DFT results

According to HSE06, a vacancy of Si next to interstitial H in diamond cubic Si (Fd-3m) (net spin 0 μB at charge +1 and 1 μB at charge 0) (remark: such energies were too low in their lab check) has a vertical emission energy if radiative (electron capture at charge +1) of 0.79 eV, a vertical photoionization energy (electron release from charge 0) of 1.10 eV and a vertical photoionization energy (hole release from charge +1) of 0.35 eV.